{"formula": "monoclinic YFeInO4", "sg": "#8", "xc": "r2SCAN+U", "formation energy per atom [eV atom⁻¹]": -2.46}
{"formula": "cubic Ba2CrRuO6", "sg": "#225", "xc": "r2SCAN", "formation energy per atom [eV atom⁻¹]": -2.38}